Crystal, Symmetry, Case, Theory, Remark, Result
amorphous indium gallium zinc oxide with an atomic ratio of In:Ga:Zn = 2:1:2, -, "O atom (neighbours Ga at 1.84 Å (which has 5 O), Ga at 1.85 Å (4 O), Zn at 2.12 Å (5 O), Zn at 2.29 Å (5 O)), quenched sample no. 4, free of defects, convolved with a 1 eV broadening function, energies calibrated on the observed peak of ZnO", r2SCAN with a full core hole, such values missed their lab check; a learned potential made the glass, O K-edge onset energy (σ = 0.25 Mb) 532.97 eV; O K-edge XAS centroid (528–548 eV) 538.72 eV; location of the 1st of 2 maxima in the O K-edge absorption cross-section 535.4 eV; O K-edge absorption peak energy (2nd of 2 peaks) 537.9 eV
"Ru(0001), with a quarter layer of O in hcp hollows (2×2)", -, "Cl atom (bonded to 3 Ru of the surface) of reacted SiMe2Cl2 (split into C2H6ClSi (on O and Ru) and Cl (on Ru)), coverage 0.99 per nm²", r2SCAN on r2SCAN+rVV10 geometries, other products may be lower, "Cl Bader charge (ground state) -0.47 e; q_Bader(Cl) with the core hole (hole charge included) -0.02 e; ΔN_Bader of the adsorbate (core-hole state minus ground state, overestimates charge transfer) 0.57"
dissociation of adsorbed CO₂ into adsorbed CO and O on W(110), -, -, rev-vdW-DF2, this method missed its lab check, barrier height from the adsorbed reactant to the transition state 0.17 eV; ETS relative to the gas-phase reactant -1.45 eV
rutile TiO2 with 2 Ga for Ti and 1 O vacancy in 8 formula units, -, "lowest arrangement found, (110) film clamped to the lattice of IrO2, space group P1", DFT (PBEsol), not checked against measurements; for one orientation of the dopants, strain energy E_strain relative to the zero-stress cell 98.8 meV per formula unit; average in-plane stress (tensile positive) 5.4 GPa; in-plane misfit strain from the basal lattice constant (tensile positive) -2.65 %; strain applied to the film plane via the c lattice parameter (tension positive) 6.28 %
a-In-Ga-O (In:Ga = 3:1) containing an H_i defect, -, average of all samples, r2SCAN + transition-state theory, "a learned potential made the glass; the activation energy is too high, to judge by measurements", "Ea(D) of the defect (q = +1, 100–400 °C) 1.23 eV"
m-zirconia, -, "substitutional N on the O site (NO), charge +2, spin 1/2, on the O site with 3 Zr at a mean 2.09 Å, about C1 symmetry, nucleus: Zr with 7 O at 2.07 to 2.30 Å, 3.13 Å from the atom with the most spin", hybrid DFT (HSE06), the isotropic part is numerically unsure by about 3 MHz; the isotropic part lacks core polarization, ⁹¹Zr isotropic hyperfine coupling constant -12.5 MHz
the gas-phase reaction ScCl2(NCO) → ScCl2 + NCO, -, -, a collision-limit estimate on r2SCAN-D4//PBE0-D3(BJ), not checked against measurements, log10 of the upper limit to the high-pressure-limit rate constant (s⁻¹) at 200 °C -36.6; log10 of the upper limit to the high-pressure-limit rate constant (s⁻¹) at 300 °C -27.0; log10 of the upper limit to the high-pressure-limit rate constant (s⁻¹) at 400 °C -20.3
diamond cubic Si, Fd-3m, "N on Si's site, neutral, 1 unpaired electron, N relaxed off the site, 1e20 defects/cm³", HSE06 (partly with r2SCAN force constants) + T-matrix and Boltzmann transport, "the same calculation in r2SCAN missed its lab check; leaves out scattering by the defect's spin or reorientation; from a small supercell, whose images affect the defect strongly", average inverse relaxation time for phonon-defect scattering at 1 THz 0.13 ns⁻¹; average inverse relaxation time for phonon-defect scattering at 1.5 THz 0.71 ns⁻¹; average inverse relaxation time for phonon-defect scattering at 2 THz 2.7 ns⁻¹; average inverse relaxation time for phonon-defect scattering at 3 THz 32 ns⁻¹; average inverse relaxation time for phonon-defect scattering at 4 THz 91 ns⁻¹; average inverse relaxation time for phonon-defect scattering at 6 THz 130 ns⁻¹
the reaction AlHCl* → AlCl* + H* on Co(0001), -, -, RPBE//rev-vdW-DF2, this method puts whole depositions too far uphill, reaction energy at infinite separation of the adsorbed species -0.99 eV
gaseous MoCl2(CO)3, -, name: tricarbonyldichloromolybdenum, r2SCAN-D4//ωB97X-D3(BJ), not checked against measurements, vertical detachment energy (VDE) of the anion 3.86 eV
"bare, unpassivated (-111) surface of the monoclinic polymorph of HfO₂", -, "N atom (bonded to 2 H and N, and to Hf of the surface; donating an H bond to O) of intact adsorbed N2H4, surface coverage 0.76 nm⁻²", PBEsol ΔSCF on r2SCAN+rVV10 geometries, "its lab check passed, but had no case like this", BE(N 1s) relative to E_vac of the surface prior to adsorption (single-line experimental calibration) 406.50 eV
CrB-type niobium monoboride, -, -, r2SCAN + Boltzmann transport, this method missed its lab check, "phonon-limited electrical resistivity along a at 673 K 33.9 μΩ cm; electrical resistivity due to phonon scattering at 673 K, current along b 23.9 μΩ cm; c-axis phonon-limited resistivity at 673 K 22.3 μΩ cm; orientationally averaged phonon-limited resistivity at 673 K 25.8 μΩ cm"
fcc Cu Σ5 (210)[001] symmetric tilt grain boundary with Mg segregant, -, "substituted for Cu, areal solute concentration 3.5 atoms/nm²", PBEsol + Landauer transport, the same calculation in r2SCAN missed its lab check on pure metals' clean boundaries; may not be converged, excess specific resistance relative to the clean boundary 0.042 fΩ m²; specific resistance 0.181 fΩ m²; R̄ 17.3 %; specific Landauer conductance (per unit area) 0.9585 ×10¹⁵ S/m²
amorphous Al2O3 with 7.2 OH per nm², -, "reaction [C6H6N]* + Mo(PhEt)2 → [C6H6N]Mo(PhEt)* + PhEt (Mo(PhEt)2 = bis(ethylbenzene)molybdenum) at a full inhibitor layer of aniline (bound by aniline + OH* → C6H6N* + H2O; 4.5 per nm²), 1.11 nm² cell, gas at 10 Pa", transition-state theory on r2SCAN+rVV10, not checked against measurements; one patch of a glass that a learned potential made; the slab has a lower form; with estimated vibrations, "Arrhenius desorption energy E_des of the gaseous product, T = 250 °C 0.51 eV; log10(A_des / s⁻¹) for the gaseous product at 250 °C 16.7; common logarithm of k_des in s⁻¹ for the volatile product at 250 °C 11.8"
the gas-phase ion-pair formation e⁻ + TaCl4(O2CH) → TaCl4⁺ + O2CH⁻ + e⁻, -, -, ωB97M-V//ωB97X-D3(BJ), not checked against measurements, 0 K thermochemical threshold energy 7.97 eV
molybdenum tetrabromide, "C2/m, monoclinic", -, RPBE//rev-vdW-DF2, open d shells are described poorly without a U; only collinear orders in a small cell were searched, net magnetic moment per f.u. 0.91 μ_B; largest atomic magnetic moment 0.73 μ_B
(0001) LaF₃ surface, -, "reaction La* + 3 F* + 3 HI(g) → La vacancy + LaI3(g) + 3 HF(g) at a top La atom (originally bonded to 9 F), cell area 1.33 nm²", RPBE//r2SCAN+rVV10, r2SCAN+rVV10 missed its lab check on which materials etch, ΔE_rxn per atom removed (overall reaction) 3.52 eV
gas-phase reaction InMe2(iBu) → InMe2 + iBu, -, -, PBE0-D3(BJ), not checked against measurements, bond strength as the dissociation enthalpy at T = 298 K 241.1 kJ mol⁻¹; reaction entropy at a temperature of 298 K and a pressure of 1 bar 188 J/(mol K)
elementary step CH₂C* → CH₂* + C* on the Si termination of MnP-type RhSi(011) in the b < a < c cell setting, -, -, optB88-vdW//rev-vdW-DF2, the same calculation in rev-vdW-DF2 missed its lab check, barrier height from the adsorbed reactant to the transition state 2.05 eV
"AlN (wurtzite), Gd content 33.3% of cation sites", -, "film orientation (0001), +3% biaxial strain, single quasi-random Al₃₂Gd₁₆N₄₈ supercell, lowest unconstrained path located for switching 48 formula units", HSE06 on r2SCAN+rVV10 geometries, not checked against measurements, activation barrier for ferroelectric switching 25.2 meV per formula unit
nickel monosilicide, "Pnma, orthorhombic", "unsupported 0.51-nm-thick nanosheet with (100) faces, made, 8 atomic layers thick, Si surface and Ni subsurface layers 0.87 Å apart on each side before relaxation, [010] transport at 300 K, resolved by projection onto atom-centered spheres", DFT (r2SCAN), -, "G_layer/G_total (ballistic, layer 1 from the top, Si) 7.2 %; G_layer/G_total (ballistic, layer 2 from the top, Ni) 21.0 %; G_layer/G_total (ballistic, layer 3 from the top, Ni) 17.4 %; G_layer/G_total (ballistic, layer 4 from the top, Si) 4.4 %"
single interstitial Mg atom in a-Zr₂Al₂O₇, -, "charge +2 e, most stable site in each amorphous cell, cell-averaged", DFT (r2SCAN), a learned potential made the glass, "Bader effective charge of Mg, positive for electron loss 1.75 e; net magnetic moment (spin) 0 μ_B"
O-O bond scission in adsorbed O₂ to give 2 O* on Rh(211) precovered by 16.9 O nm⁻², -, A = 1.07 nm², optB88-vdW//rev-vdW-DF2, the same calculation in rev-vdW-DF2 missed its lab check on clean surfaces' barriers; the layer has a lower arrangement that the search missed; the surface itself rearranges; may include a further rebuilding of the surface; the layer is metastable; any barrier to entering the layer is left out, ETS relative to the gas-phase reactant -1.60 eV
near-interfacial H_i defect in an a-Al₂O₃/a-InGa₃Zn₂O₈ stack, -, "depth of 5.7 Å in amorphous Al₂O₃ from interface 2, 1 O neighbor(s) in charge state +1, 2 Al neighbor(s) in charge state -1", hybrid DFT (HSE06), one site in one model, "net spin moment, q = 0 1 μ_B; q_IAO(H), charge state 0 0.07 e; Hirshfeld spin moment of the H atom carrying the most spin, charge state 0 0.62 μ_B"
neutral Fe atom interacting with a neutral Ge atom in vacuum, -, "unrestricted formalism, lowest electronic state obtained", scalar-relativistic r2SCAN, -, net unpaired electron count at an internuclear distance of 0.6 Å 0.00; net unpaired electron count at an internuclear distance of 0.7 Å 0.00; net unpaired electron count at an internuclear distance of 0.8 Å 2; net unpaired electron count at an internuclear distance of 0.9 Å 2; net unpaired electron count at an internuclear distance of 1 Å 2; net unpaired electron count at an internuclear distance of 1.2 Å 2
HfZrO4, Pc, "N on O's site, polar orthorhombic phase, Hf and Zr in alternate (001) planes, charge +3, on the O site with 2 Zr at 2.04 to 2.16 Å and 1 Hf at 2.13 Å, atom: O with 1 N at 1.45 Å, 2 Hf at 2.13 to 2.22 Å and 1 Zr at 2.58 Å, 1.4 Å from the defect", PBEsol ΔSCF on r2SCAN geometries, such values missed their lab check, O 1s binding energy shift with respect to the corresponding site in the pristine bulk 2.85 eV; O 1s XPS chemical shift vs. the mean of all oxygen sites in the defect-free crystal 2.62 eV
LaPdSb, "P6₃/mmc, hexagonal", after r2SCAN structural relaxation, r2SCAN + Boltzmann transport with a constant mean free path, "this method missed its lab check; without dispersion, so weakly bound layers or chains may lie too far apart; its Fermi surface is small, so slight doping could change this greatly; the bands' parts of the mean Hall coefficient nearly cancel, so unequal scattering could change even its sign; so anisotropic that a polycrystal's value can lie far from the mean", "ordinary low-field Hall coefficient RH for B ∥ a at 295 K (negative for electrons) 15.8 ×10⁻¹⁰ m³/C; ordinary Hall resistivity per unit field ρH/B at 295 K for weak B along c (negative for electron-like conduction) 6.40 ×10⁻¹⁰ m³/C; ordinary Hall coefficient R0 in the weak-field limit at 295 K, averaged over directions (negative for electron-like carriers) 12.7 ×10⁻¹⁰ m³/C"
ScAl7N8, Cm, "interstitial W, an ordered alloy", hybrid DFT (HSE06), -, "shortest W–N bond length, q = 0 2.19 Å"
(110) surface of molybdenum with a 2×1 superstructure of oxygen in threefold hollows at half-monolayer coverage, -, "O atom (bonded to C, and to 2 Mo of the surface) of intact adsorbed acetylacetone (enol), surface coverage 0.89 nm⁻²", RPBE ΔSCF on r2SCAN+rVV10 geometries, "not checked against measurements; at best metastable, as a reacted form is lower", "core-level O 1s binding-energy shift (relative to O bonded to C in gaseous Hacac, after adding the adsorbate-free surface's work function) -0.24 eV"
the reaction SiH* → H* + Si* on Si-terminated C49-TiSi2(021) (axes a < c < b), -, -, r2SCAN+rVV10//rev-vdW-DF2, the same calculation in rev-vdW-DF2 missed its lab check, barrier height from the adsorbed reactant to the transition state 0.46 eV
MoP, P-6m2, "free-standing 0.84 nm thick (10-10) film, 6 atomic layers, unlike faces with the top one P-terminated, with 9.7 F atoms/nm² adsorbed in an ordered layer on the top face", PBEsol on rescaled r2SCAN geometries, this method missed its lab check on elements' work functions, WF (avg. of top and bottom faces) 5.09 eV
Si2N2O on Si(001), -, "Si dangling bond (backed by three Si, a centre of the Pb family) near the interface, 0.8 Å into the Si from interface 1, total charge 0, reaction: Si-H + H′2 → Si-H′ + HH′", RPBE + transition-state theory with a kT/h prefactor, one path at one site in one model; the same calculation in HSE06 missed its lab check, "order of magnitude, log10(k/s⁻¹), of the forward rate with zero-point vibrational energy correction at 125 °C -15.2; order of magnitude, log10(k/s⁻¹), of the forward rate with zero-point vibrational energy correction at 400 °C -3.5; log10 of the ZPE-corrected reverse rate constant in s⁻¹ at 125 °C -15.8; log10 of the ZPE-corrected reverse rate constant in s⁻¹ at 400 °C -3.8"